Computed values

With LAK on r²SCAN geometries, we obtain for an O atom (bonded to 3 Zn at 1.87 to 1.92 Å) in InGaZnO<sub>4</sub> (amorphous, low density, 5.24 g/cm³) (defect-free, melt-quenched sample 8) (remark: such values missed their lab check; a learned potential made the glass) a C_Q(¹⁷O) of 2.97 MHz.